{"formula": "Ti4Co3", "sg": "R-3", "case": "neutral Ti vacancy (next to 7 Co and 7 Ti), 28-atom cell", "xc": "DFT-r2SCAN", "density of states within about 0.4 eV of the Fermi level [states/eV per atom]": 0.742, "spin polarisation near the Fermi level [%]": 40.72, "net spin moment of the cell [μB]": 10.42, "largest spin moment on one atom [μB]": 1.374}
{"formula": "orthorhombic perovskite ZnGeO₃ (001)", "case": "10.0 Å film", "xc": "HSEsol", "calculated smallest direct gap [eV]": 3.246}